Computed values

C$_{19}$H$_{15}$ClN$_{2}$O (space group P-1) by r2SCAN+rVV10 → E$_{hull}$ 226 meV atom⁻¹, atomisation energy per atom 5.20 eV/atom, density 1.44 g cm⁻³